DFT results

Formula & Symmetry & Case & Functional & one-dimensional root-mean-square displacement of magnesium at 298 K from r2SCAN [Å] \\
\hline
Ca3Cu12MgO16 & Fm-3 & element: Mg & r2SCAN, harmonic & 0.096 \\